DFT results

Calculations on a neutral Zr vacancy in ZrTi2C3 (P-3m1) (24-atom cell) with GGA-PBEsol yield a density of states within about 0.4 eV of the Fermi level of 0.298 states/eV per atom. With HSE06@PBE, we obtain for the ordered Hf0.5Zr0.5S2 (010) surface (P2_1/c) (12.5 Å film) an ionization potential of 6.95 eV. Calculations on the (100) surface of TiFeSb4 (I422) (6.6 Å film) with WC yield a work function of 4.83 eV. Calculations on the Ga2NP (11-20) surface (R3m) (7.1 Å film) with PET-OMat-S (machine-learned potential) yield a surface energy of 0.47 J/m². Calculations on the cesium oxide (11-20) surface (R-3m) (8.5 Å film) with HSE06@PBE yield a calculated band gap of 1.88 eV. In the lab, bulk Cs2O (R-3m) shows a band gap of 2.0 eV. Calculations on a V_Si^0 center (site 11 of 11) in GeSi11 (Cm) (36-atom cell, Ge-rich) with LDA (remark: doubtful: it includes the strain energy of another functional's geometry) yield a defect formation energy of 3.37 eV. With GGA-PBE, we obtain for a neutral C vacancy (next to 1 Hf, 2 Mo and 3 Ti) in Ti2HfMoC4 (P2/m) (32-atom cell, from the pure elements) a defect formation energy of -0.31 eV. Calculations on a C_N center (site 3 of 4) in GeN4Si2 (P2_1/m) (1 in 16) with r²SCAN yield a net spin moment of the cell of 1 μB and a largest spin moment on one atom of 0.408 μB. Calculations on magnesium aluminate (R3m) with HSE06@PBE yield a calculated widest gap near the Fermi level of 6.433 eV and a calculated gap between filled and empty levels of 6.433 eV. Calculations on a Cu_i^0 center in Bi2GeTe4 (R-3m) (28-atom cell) with rVV10 yield a largest shift of a host atom of 0.685 Å. With GGA-PBEsol, we obtain for Al4Ni3 (C2/m) a volume of 14.0 Å³ per atom. Calculations on the hcp cadmium (10-10) surface (12.7 Å film) with GGA-PBEsol yield a mean distance to the nearest neighbour of 2.933 Å, a distance between the film's outermost nuclei of 10.65 Å and a shortest distance between two atoms of 2.933 Å. With GGA-PBEsol, we obtain for the SeTe2 (100) surface (C2) (7.2 Å film) a mean distance to the nearest neighbour of 2.631 Å, a distance between the film's outermost nuclei of 5.540 Å and a shortest distance between two atoms of 2.602 Å. With PBE+D3(BJ), we obtain for a sheet of AgInI4 (P2/m) (2 layers) a mean distance to the nearest neighbour of 2.939 Å, a height between the outermost atoms of 10.26 Å and a mean spacing of the layers of 6.744 Å. With LDA, we obtain for the thallium indium disulfide-III (11-20) surface (9.6 Å film) (remark: doubtful: it includes the strain energy of another functional's geometry) a surface energy of 0.61 J/m². With PET-OMat-S (machine-learned potential), we obtain for As6GaIn5 (Cm) a lowest optical phonon at the zone centre (negative if imaginary) of 41.70 cm⁻¹. Calculations on the (110) facet of orthorhombic tridymite (silica) (C222_1) (13.1 Å film) with GGA-PBEsol yield an electron affinity of 4.74 eV. When SiO2 (phase not stated) is measured, the electron affinity is 0.9 eV. With LDA, we obtain for the C2NbSi (10-10) surface (P6_3mc) (8.2 Å film) a work function of 4.09 eV. With r²SCAN, we obtain for Ag2Au3Pt5 (P1) (remark: doubtful: it includes the strain energy of another functional's geometry) an energy of formation of 0.03 eV per atom. Calculations on the (10-10) surface of lonsdaleite (C) (P63/mmc) (4.4 Å film, hydrogen-capped) with GGA-PBE yield an electron affinity of 1.07 eV. With LDA, we obtain for AlN6Sc5 (P31m) an energy of formation of -2.11 eV per atom. Calculations on the zinc germanium nitride (11-20) surface (R3m) (9.6 Å film) with GGA-PBEsol yield an ionization potential of 5.36 eV. With GGA-PBE, we obtain for ordered In0.5Al0.5Sb (P3m1) a lattice constant a of 4.518 Å, a lattice constant c of 7.444 Å, a density of 4.863 g/cm³, a mean distance to the nearest neighbour of 2.736 Å and a shortest distance between two atoms of 2.696 Å. Calculations on O6PbSrTi2 (Pmm2) with LDA+U (remark: doubtful) yield a calculated widest gap near the Fermi level of 2.313 eV and a calculated gap between filled and empty levels of 2.313 eV. Measurements on Pb0.5Sr0.5TiO3 (alloy) find an optical gap of 3.55 eV (film).